{"compound": "amorphous InGaZnO4 (cooled at 270 K/ps)", "system": "O atom (bonded to 2 In and 1 Ga at 1.80 to 2.17 Å), defect-free, quenched sample 2", "method": "DFT (r2SCAN)", "remark": "such values missed their lab check; a learned potential made the glass", "oxygen-17 quadrupolar coupling C_Q [MHz]": 4.65, "electric field gradient asymmetry parameter": 0.75}